* K₂W₃O₁₂Te (space group P2₁/c): DFT-HSE06 calculated band gap 3.82 eV
* ordered USe₁.₅S₀.₅ (space group C2/m): DFT-HSE06 calculated band gap 1.82 eV